Simulation summary

Crystal; Symmetry; System; Method; Remark; Result
an In vacancy with added H near the interface of amorphous HfO2 on amorphous In3GaZn2O8; -; 3.2 Å into the amorphous In3GaZn2O8 from interface 1; r2SCAN; "one site in one model; not checked against measurements"; "H binding energy at fixed charge state q = -1 (free-atom reference, positive = bound) 4.30 eV; H binding energy at fixed charge state q = -2 (free-atom reference, positive = bound) 4.95 eV; hydrogen binding energy (positive when bound, relative to the free atom) for a midgap Fermi level in amorphous In3GaZn2O8 4.60 eV; binding energy of H relative to a free H atom (positive if bound), Fermi level at the CBM of amorphous In3GaZn2O8 4.38 eV"
adsorbate-free Mo(110); -; "C atom (bonded to H and 2 C, and to Mo of the surface; C-C 1.44 to 1.46 Å, C-surface Mo 2.46 Å) of intact adsorbed PhSH, adsorbed at an areal density of 0.89/nm²"; r2SCAN ΔSCF on r2SCAN+rVV10 geometries; "not checked against measurements; at best metastable, as a reacted form is lower"; "core-level C 1s binding-energy shift (relative to C bonded to H and 2 C in gaseous PhSH, 1.39 and 1.40 Å from its heavy neighbours, after adding the adsorbate-free surface's work function) -0.79 eV; initial-state part of the C 1s shift (relative to C bonded to H and 2 C in gaseous PhSH, 1.39 and 1.40 Å from its heavy neighbours, after adding the adsorbate-free surface's work function) 2.01 eV; final-state (screening) part of the C 1s shift (relative to C bonded to H and 2 C in gaseous PhSH, 1.39 and 1.40 Å from its heavy neighbours, after adding the adsorbate-free surface's work function) -2.80 eV"
amorphous In-Ga-Zn oxide (In:Ga:Zn = 10:1:1); -; "O atom (bonded to 3 In and 1 Zn; 2.81 Å from the defect) at interstitial H (charge -1; as H on metal; nearest metals In at 1.8 Å, In at 2.1 Å, In at 2.9 Å, In at 2.9 Å and In at 3.2 Å)"; r2SCAN; "not checked against measurements; a learned potential made the glass; usually not the lowest form at this charge; without the cell's charged background, about 0.2 eV higher per unit of positive charge; with the core hole its sign may differ"; "O 1s binding energy shift in the initial-state approximation, relative to the O mean in the pristine film -0.20 eV; defect-induced initial-state shift in the O 1s binding energy of the same atom 0.03 eV"
the reaction CH3CHC(O)CHCHC* + O* → CH2CHC(O)CHCHC* + OH* on Rh(211); -; -; rev-vdW-DF2; this method missed its lab check; barrier height from the separately adsorbed reactants 1.24 eV
short-circuited W(111)/wurtzite AlN(0001)/W(111) capacitor; -; 8 cation planes thick, bcc W strained to fit the film, abrupt single-domain model, at the interface that the polarization points toward; r2SCAN+rVV10; not checked against measurements; "vertical distance between the outermost film cations and the electrode's surface plane 2.15 Å; out-of-plane buckling of the electrode's atomic layer adjacent to the film 0.26 Å; Bader charge per unit area of the electrode half nearer the interface -4.40 e/nm²; Bader atomic charge averaged over the film's outermost N atoms -2.38 e; maximum N–cation rumpling at the film's termination (positive for N outward) -0.42 Å"
clean (100) surface of TiN; -; "C atom (bonded to 3 H and C; 4.3 Å above the adsorbate-free surface's top heavy atom) of intact adsorbed tBuCOOH, adsorbed at an areal density of 0.86/nm²"; r2SCAN ΔSCF on r2SCAN+rVV10 geometries; "not checked against measurements; at best metastable, as a reacted form is lower"; initial-state part of the C 1s shift (relative to C bonded to 3 H and C in gaseous tBuCOOH, after adding the adsorbate-free surface's work function) -0.46 eV
N on O's site in amorphous InGaZnO4; -; at an O site originally bonded to Ga at 1.89 Å, Ga at 1.89 Å, In at 2.20 Å, Fermi level at the conduction band minimum, against ½N2 and ½O2; r2SCAN; "a learned potential made the glass; not checked against measurements, and a related check on crystals missed; one site in one model"; "ΔE_f (charge +1) 4.94 eV; ΔE_f (charge -1) 4.13 eV"
P21/c monoclinic phase of ZrO2 with Ce dopants occupying 6.25% of cation sites; -; epitaxial constraint: polar phase (001), biaxial strain -2%, orientation of lowest energy for this phase, 1 SQS, Zr30Ce2O64; PBEsol; not checked against measurements; energy relative to the polar orthorhombic Pca2_1 film -27.0 meV per formula unit
fourth transition state in the aqueous cleavage of the Si-N bond of Si(NH2)(OH)2-N(SiH3)2 (a cluster model of silicon nitride) by acid hydrolysis with H3O⁺; -; "3 further explicit waters, etchant at 1 mol/L, associative path; at this point: Si-N breaks"; B3LYP-D4/C-PCM; -; "interatomic distance r(Si-N) for the bond to the departing group 2.387 Å; magnitude of the unstable-mode frequency 184 cm⁻¹"
AlF2I on Al-terminated Al3Ti(110); -; -; RPBE//rev-vdW-DF2; the same calculation in rev-vdW-DF2 missed its lab check on binding energies; "Gibbs adsorption energy within the harmonic approximation at 200 °C and 10 Pa -0.16 eV; Gibbs adsorption energy within the harmonic approximation at 300 °C and 10 Pa 0.11 eV; Gibbs adsorption energy within the harmonic approximation at 400 °C and 10 Pa 0.38 eV"
I⁺ fragment ion production via e⁻ + AlBrI → AlBr + I⁺ + 2e⁻ in the gas phase; -; -; PBE0-D3(BJ)//ωB97X-D3(BJ); not checked against measurements; thermochemical threshold at 0 K 12.14 eV
electron-impact ion-pair formation from gas-phase CHFClBr giving CFClBr⁺ and H⁻; -; -; CCSD(T)//ωB97X-D3(BJ); not checked against measurements; thermochemical threshold at 0 K 11.51 eV
amorphous Ta2O5 film surface with an areal OH density of 4.7/nm²; -; "bis(ethylcyclopentadienyl)ruthenium adsorbed on a full inhibitor layer of acetic acid (bound by AcOH + OH* → C2H3O2* + H2O; 3.9 per nm²), less one molecule per cell,, lateral cell area: 1.27 nm²"; r2SCAN+rVV10; "one patch of a glass that a learned potential made; the slab has a lower form"; "shortest adsorbate–surface Ru–H distance (Ru of the adsorbate, H of the surface) 2.70 Å; precursor Ru height relative to the top of the undisturbed layer (highest heavy atom) -1.7 Å; net QTAIM (Bader) charge of the adsorbed species 0.06 e"
gaseous PhCOOH⁺; -; doublet, cation of: benzoic acid; ωB97X-D3(BJ); -; zero-point energy E_ZP 3.103 eV
pre-reaction complex of the gas-phase addition MoOF4 + NH3 → Mo(NH2)(OH)F4; -; spin-zero state; PBE0-D3(BJ)//ωB97X-D3(BJ); not checked against measurements; 298 K enthalpy referenced to the isolated reactants -53.7 kJ/mol
w-AlN; -; V_{N}-V_{Al} associate, charge -1, spin 1/2, about Cs symmetry, nucleus: Al with 3 N at 1.82 to 1.84 Å, 3.37 Å from the atom with the most spin; PBEsol on HSE06 geometries; the isotropic part lacks core polarization; "isotropic hyperfine parameter a for ²⁷Al 38.2 MHz; ²⁷Al anisotropic hyperfine constant b (A∥ = a + 2b) 10.2 MHz"
clean (110) surface of RuAl; -; "surface Ru atom (bonded to 6 Al and 4 Ru, and to Cl of the adsorbate; 0.1 Å above the adsorbate-free surface's top heavy atom; one of 2 alike) beside reacted AlMe2Cl (split into C2H6Al (on Ru) and Cl (on Al and Ru)), adsorbed at an areal density of 1.00/nm²"; RPBE ΔSCF on r2SCAN+rVV10 geometries; "its lab check passed, but had no case like this; other products may be lower"; Ru 3d5/2 binding energy shift relative to the substrate peak -0.05 eV
bromine ad-atom on a single freestanding sheet of 2H-phase WSe2; -; -; r2SCAN+rVV10; such values missed their lab check; "charge-state transition level (0/+) referenced to the VBM -0.33 eV; charge-state transition level (0/+) under the CBM 2.03 eV; ε(+1/0) − E_vac -5.67 eV; charge-state transition level (−/0) referenced to the VBM 0.72 eV; charge-state transition level (−/0) under the CBM 0.98 eV; ε(0/-1) − E_vac -4.62 eV"
an isolated pair of neutral Cl and Au atoms; -; lowest electronic state found, the interaction energy over the bare nuclei's repulsion; scalar-relativistic r2SCAN; not checked against measurements; "V(r)/[Z₁Z₂e²/(4πε₀r)] at a separation of 0.3 Å 0.121; V(r)/[Z₁Z₂e²/(4πε₀r)] at a separation of 0.35 Å 0.0952; V(r)/[Z₁Z₂e²/(4πε₀r)] at a separation of 0.4 Å 0.0755; V(r)/[Z₁Z₂e²/(4πε₀r)] at a separation of 0.45 Å 0.0601; V(r)/[Z₁Z₂e²/(4πε₀r)] at a separation of 0.5 Å 0.0484; V(r)/[Z₁Z₂e²/(4πε₀r)] at a separation of 0.6 Å 0.0326"
water molecule taken up intact or as two OH groups by an amorphous oxide of indium, gallium and zinc in the atomic ratio 1:3:6; -; at a site beside a void where it rests at charge 0 as two hydroxyls, with O bonded to Ga at 1.86 Å, Ga at 1.90 Å, and O bonded to Zn at 1.97 Å, Zn at 2.04 Å, Zn at 2.07 Å; DD-PBE0; "a learned potential made the glass; not checked against measurements, and a related check on crystals missed; one site in one model"; reaction energy for dissociation of the molecule into two hydroxyls -1.09 eV
4H-SiC; -; Au_{C}, Wyckoff site 2b, CN = 4 (Si), d_avg = 1.88 Å, elemental reservoirs; r2SCAN with HSE06 band edges; "not converged with the cell's size; not checked against measurements"; "E_form (E_F at midgap) 6.63 eV; most stable charge state with the Fermi level at midgap 2 e"
zinc blende GaAs; F-43m; V_{Ga}-O_{As} associate, charge -1, spin 1/2, about Cs symmetry, nucleus: Ga with 4 As at 2.44 to 2.47 Å, 2.44 Å from the atom with the most spin, mean of 2 alike; HSE06; the isotropic part lacks core polarization; "⁶⁹Ga isotropic hyperfine coupling -34.6 MHz; b(⁶⁹Ga) (axial hf term, A∥ = a + 2b) 1.84 MHz"
one Mo atom on free-standing monolayer h-BN with a six-atom hole (one ring); -; at its adsorption site; r2SCAN+rVV10; -; "net atomic charge of Mo from Bader analysis 0.93 e; atomic moment of molybdenum by Hirshfeld analysis 3.48 μ_B; net spin magnetization 4 μ_B; minimum Mo–N separation 2.20 Å; minimum Mo–B separation 2.27 Å"
the reaction SiHCl* → SiCl* + H* on Si-terminated CoSi2(111); -; -; harmonic transition-state theory on optB88-vdW//rev-vdW-DF2; the same calculation in rev-vdW-DF2 missed its lab check on barriers; "log10 k_f(200 °C) in s⁻¹ 3.9; log10 k_f(300 °C) in s⁻¹ 5.5; log10 k_f(400 °C) in s⁻¹ 6.7; log10 of the reverse rate coefficient in s⁻¹ per surface site at 300 °C, for unit coverages of the reacting species 6.0"